Calculated properties

CoO4Sr2 [P2_1/c, No. 14] by r2SCAN -> B0 85 GPa
AsBe2Rh3 [P-3m1, No. 164] by r2SCAN -> B0 200 GPa